DFT results

Task: estimate the r2SCAN on r2SCAN+rVV10 geometries result for a C atom (bonded to 3 H and C; C-C 1.57 Å) of intact adsorbed ZnEt2 on AlN(0001) with 75% F coverage relative to the top-layer Al sites (coverage 1.00 × 10¹⁴ cm⁻²) (remark: the slab has an unscreened polarization field; at best metastable, as a reacted form is lower; a bond of the surface opens).
Answer: Bader charge of C (ground state) -0.04 e, Bader charge of C (with the core hole, counting its charge) -1.08 e and adsorbate's gain of Bader electrons with the core hole (which overstates the charge transfer) 0.16

Task: estimate the r2SCAN+rVV10 result for GaMe3 adsorbed on α-cristobalite SiO2(101) with 4.9 OCH3 per nm² (coverage 0.61 per nm², intact) (remark: at best metastable, as a reacted form is lower in r2SCAN+rVV10).
Answer: shortest bond from adsorbate Ga to surface O 2.24 Å and largest change in Ga-C bond length on adsorption 0.021 Å

Q: What does r2SCAN give for an O atom (bonded to 3 Ga at 1.87 to 1.95 Å) (the higher in coupling of 2 such) in amorphous Ga-Zn mixed oxide with a molar Ga-to-Zn ratio of 5:1 (melt-quench model no. 3, without defects) (remark: such values missed their lab check; a learned potential made the glass)?
A: The quadrupole coupling C_Q of ¹⁷O is 4.81 MHz and the field-gradient asymmetry η is 0.38.

Q: What does HSE06 give for a vacancy of O in rutile TiO2 (space group P42/mnm) (net spin 1 μB at charge +1 and 2 μB at charge 0) (remark: depends on the cell's size; from an extrapolated curve; such values missed their lab check)?
A: The relaxation energy (charge 0, from the geometry of charge +1) is 0.86 eV and the Huang Rhys factor (charge 0, from the geometry of charge +1) is 21.

Q: What does BEEF-vdW on rescaled rev-vdW-DF2 geometries give for outward diffusion of O at the Si-terminated hexagonal MoSi₂(101̄1) surface (O coverage 5.6 atoms/nm² (4 per cell), most weakly bound atom moving from its most stable subsurface site (depth ≤ 2.15 Å) to its most stable surface site, the rest staying adsorbed) (remark: not checked against measurements; the saddle leads to a state with a displaced host atom; not the effective barrier, as the route passes a lower minimum that would trap the atom)?
A: The energy of the saddle point relative to the starting site (without zero-point energy) is 0.08 eV.

Q: What does LAK with a full core hole on r2SCAN geometries give for an O atom (neighbours Zn at 1.88 Å (which has 3 O), Zn at 1.93 Å (4 O), In at 2.01 Å (4 O); 3.39 Å from the defect) at an O vacancy (charge +2; the missing O was bonded to 2 In and 1 Zn; nearest metals Zn at 2.8 Å, In at 2.9 Å, Zn at 3.2 Å, In at 3.3 Å and Ga at 3.6 Å) in reduced-density amorphous InGaZnO₄ (ρ = 5.53 g cm⁻³) (1 eV line broadening, absolute energy scale set by the measured peak of ZnO) (remark: not checked against measurements; a learned potential made the glass)?
A: The peak cross-section of the O K-edge absorption (1st of 4 peaks) is 0.87 Mb, the peak cross-section of the O K-edge absorption (2nd of 4 peaks) is 0.72 Mb, the peak cross-section of the O K-edge absorption (3rd of 4 peaks) is 0.50 Mb and the peak cross-section of the O K-edge absorption (4th of 4 peaks) is 0.54 Mb.

Task: estimate the r2SCAN with a full core hole result for an O atom (neighbours Ga at 1.84 Å (which has 4 O), Ga at 1.84 Å (4 O), Zn at 2.01 Å (4 O)) in amorphous Ga-Zn mixed oxide with a molar Ga-to-Zn ratio of 1:1 (defect-free, melt-quenched sample 8, broadened by 1 eV, energy scale aligned to the experimental peak of ZnO) (remark: not checked against measurements; a learned potential made the glass).
Answer: peak cross-section of the O K-edge absorption (1st of 3 peaks) 1.04 Mb, peak cross-section of the O K-edge absorption (2nd of 3 peaks) 1.21 Mb and peak cross-section of the O K-edge absorption (3rd of 3 peaks) 0.35 Mb

Task: estimate the PBEsol result for the band of the Ir-H stretch of IrH bonded to 9 Ir (one mode per cell) at the reacting site after the step Pt(MeCp)Me3 → C9H15Pt* + H* (Pt(MeCp)Me3 dissociates at a C-H bond of the ring's methyl) on bare Ir(111) surface (1.0 nm² per periodic cell) (remark: the product may have lower forms).
Answer: mean length of the stretching bonds 1.600 Å

Task: estimate the r2SCAN result for an O atom (bonded to 4 In; 2.80 Å from the defect) at interstitial H (charge -1; as a hydroxyl; nearest metals In at 2.6 Å, In at 2.7 Å, In at 2.8 Å, In at 2.8 Å and In at 2.9 Å) in amorphous In2O3 (remark: not checked against measurements; a learned potential made the glass; metals trap two of the electrons, and in HSE06 such forms are almost never as stable as charge +1; includes a lasting rearrangement of the glass; without the cell's charged background, about 0.2 eV higher per unit of positive charge; with the core hole its sign may differ).
Answer: initial-state O 1s binding-energy shift (relative to its element's mean in the defect-free film) 0.19 eV and initial-state O 1s binding-energy shift (relative to the same atom without the defect) -0.10 eV

Q: What does r2SCAN+rVV10 give for dangling bond on a germanium atom with two Ge and one O nearest neighbors, in the vicinity of the HfO₂/Ge(001) interface (0.4 Å into the Ge from interface 2, the lower (001) face of Ge against HfO2, total charge 0, reaction: Ge• + H2O → Ge-OH + H) (remark: one path at one site in one model; the released atom ends up bonded, not free; may include a change elsewhere in the stack; the climb out of an intermediate well exceeds this barrier; more than one step, with one saddle converged; not checked against measurements)?
A: The reverse barrier is 0.23 eV.

Q: What does PBEsol give for randomly placed interstitial C atoms in NiAl (space group Pm-3m) (6.1 per 100 lattice sites, begun on the site that a DFT search chose) (remark: the interstitials may not be on their most stable site; many interstitials left their starting site; a cell changed shape, which a film might not allow; not fully relaxed)?
A: The change in energy per interstitial (if begun instead on the site that a learned potential chose) is 0.02 eV.

Task: estimate the HSE06 ΔSCF on r2SCAN+rVV10 geometries result for a surface O atom (bonded to 2 H and Hf; donating 2 H bonds to I; 0.1 Å above the adsorbate-free surface's top heavy atom) beside reacted SiI4 (split into I3Si (on Hf and O) and I (on Hf)) on hydroxylated monoclinic HfO2(-111), with 2.3 terminal OH and 2.3 bridging OH per nm² (coverage 0.76 per nm²) (remark: its lab check passed, but had no case like this; other products may be lower).
Answer: core-level O 1s binding energy (from the vacuum level of the adsorbate-free surface, calibrated to one measured line) 538.44 eV and core-level O 1s binding-energy shift (relative to the substrate's own line) 3.24 eV

Task: estimate the detailed balance with unit sticking on RPBE//rev-vdW-DF2 result for NO adsorbed on Al/Cu-terminated η2-CuAl(001) (axes b < c < a) (remark: the same calculation in rev-vdW-DF2 missed its lab check on binding energies).
Answer: log10 of the desorption rate constant in s⁻¹ (200 °C) -1.6, log10 of the desorption rate constant in s⁻¹ (300 °C) 1.6 and log10 of the desorption rate constant in s⁻¹ (400 °C) 3.9

Q: What does LAK ΔSCF on r2SCAN geometries give for an O atom (neighbours Ga at 1.85 Å (which has 4 O), Zn at 1.86 Å (4 O), In at 2.06 Å (5 O); 2.32 Å from the defect) at an O vacancy (charge +2; the missing O was bonded to 1 In, 2 Ga and 1 Zn; nearest metals In at 2.3 Å, Zn at 2.4 Å, Ga at 2.6 Å, Ga at 2.7 Å and Ga at 3.1 Å) in a-In–Ga–Zn–O with cation ratio In:Ga:Zn = 3:2:1 (remark: not checked against measurements; a learned potential made the glass; without the cell's charged background, about 0.2 eV higher per unit of positive charge)?
A: The core-level O 1s binding-energy shift (relative to its element's mean in the defect-free film) is 0.76 eV.

Task: estimate the r2SCAN on HSE06 geometries result for an O substitutional on N next to a Li substitutional on Ga in gallium nitride (charge +1, spin 1, about C1 symmetry, nucleus: O with 1 Li at 1.91 Å and 3 Ga at 1.95 to 1.98 Å, part of the defect, 3.45 Å from the atom with the most spin).
Answer: quadrupole coupling eQVzz/h of ¹⁷O 4.07 MHz and net spin on the atom (in its Voronoi cell) 0.007 electrons

Q: What does harmonic transition-state theory on RPBE//rev-vdW-DF2 give for SiH₄* → SiH₃* + H* on Rh(211) precovered with 5.6 Cl/nm² (slab cell with a surface area of 1.07 nm²) (remark: any barrier to entering the layer is left out; no saddle, as the path falls straight to the products)?
A: The log10 of the reaction probability per collision from the gas (300 °C, if the layer doesn't block it) is -6.9.

Q: What does DD-r2SCAN give for Ga on Mg's site next to a vacancy of O in MgO (space group Fm-3m) (in its lowest form at each charge) (remark: not checked against measurements)?
A: The relaxation volume (charge 0) is 6.4 Å³.

Q: What does RPBE on rescaled r2SCAN geometries give for a free-standing 0.78 nm thick (101) film of Ta2Si (space group I4/mcm) (12 atomic layers, both faces Ta-terminated and cut 0.34 Å above the next Si layer) (remark: this method missed its lab check on elements' work functions)?
A: The work function is 3.91 eV.

Task: estimate the PBEsol ΔSCF on HSE06 geometries result for a Ge atom (bonded to 1 F at 1.76 Å, 2 Si at 2.37 to 2.44 Å and 1 Ge at 2.47 Å; bonded to the added F; 1.5 Å into the Si0.25Ge0.75 from the interface) at a Ge dangling bond (backed by two Si and one Ge) with added F (charge 0; 0.6 Å into the Si0.25Ge0.75 from the interface) in a stack of SiO₂ film on a relaxed Si₀.₂₅Ge₀.₇₅(001) substrate (remark: atoms' shifts narrowly missed their lab check; one small model of the interface; the alloy is an ordered stand-in).
Answer: core-level Ge 2p binding-energy shift (relative to the same atom without the defect) 0.55 eV, initial-state part of the Ge 2p shift (relative to the same atom without the defect) 0.35 eV and final-state (screening) part of the Ge 2p shift (relative to the same atom without the defect) 0.20 eV

Q: What does r2SCAN+rVV10 give for the removal of one surface atom as NbCl(g) on initially clean (100) surface of NbN after 2.6 N per nm² have each been replaced by 3 Cl (0.78 nm² slab cell) (remark: not checked against measurements; an upper bound)?
A: The removal energy (at the easiest site found, with any ligands taken from the surface) is 7.26 eV.

Q: What does r2SCAN-D4//ωB97X-D3(BJ) give for the product complex of the gas-phase ligand exchange NbH3Cl2 + SiH4 → NbH4Cl + SiH3Cl (singlet) (remark: not checked against measurements)?
A: The enthalpy at 298 K relative to the separated reactants is 37.7 kJ/mol.

Q: What does r2SCAN on HSE06 geometries give for a Rh substitutional on Zn in zinc oxide (charge 0, spin 3/2, about C3v symmetry, nucleus: O with 4 Zn at 1.97 to 1.99 Å, 3.21 Å from the atom with the most spin)?
A: The quadrupole coupling eQVzz/h of ¹⁷O is 0.16 MHz and the net spin on the atom (in its Voronoi cell) is 0.009 electrons.

Task: estimate the HSE06 result for a Cd substitutional on Al in GaAl₃P₄ (gallium aluminum phosphide) (space group P4̄3m) (alloy with an ordered atomic arrangement) (remark: not checked against measurements).
Answer: highest stable charge 0.00 e and lowest stable charge -1 e

Task: estimate the r2SCAN result for a freestanding 0.78-nm-thick (101̄1)-oriented thin film of tantalum disilicide (space group P6₂22) (20-atomic-layer slab with two Si-terminated surfaces, each cleaved 0.67 Å above the underlying Si layer) (remark: this method missed its lab check on elements' work functions).
Answer: work function 5.08 eV